Computed values

PtP4F12 [I-43m] by HSE06+D3 → computed energy band gap 6.4 eV
intermetallic YAu3 (132) surface [Cmcm, No. 63] by r2SCAN → E_vac − E_F 3.8 eV
titanium silver carbide (Ti2Ag2C) [R-3m, No. 166] by r2SCAN → theoretical density 7.25 g/cm³, decomposition energy (negative if stable) 28 meV per atom, atomization energy per atom 4.98 eV atom⁻¹, D(E_F) 0.39 per eV per atom
thorium telluride (ThTe4) [P4/mcc, No. 124], (110) surface by r2SCAN+rVV10 → valence band maximum below the vacuum level 5.2 eV
tin niobium oxide (SnNb2O7) [C2/c, No. 15], (101) surface by r2SCAN → surface formation energy 1.1 J/m2
calcium aluminum oxide (Ca4Al6O13) [I-43m, No. 217], (110) surface by r2SCAN (remark: may be polar) → surface formation energy 1.6 J/m2
intermetallic TiVGa6 (110) surface [P4/mmm, No. 123] by r2SCAN+rVV10 → surface formation energy 1.6 J/m2
half-Heusler MgNiBi [F-43m] by r2SCAN → theoretical density 8.14 g/cm³, decomposition energy (negative if stable) -22 meV per atom, atomization energy per atom 3.09 eV atom⁻¹, D(E_F) 0.48 per eV per atom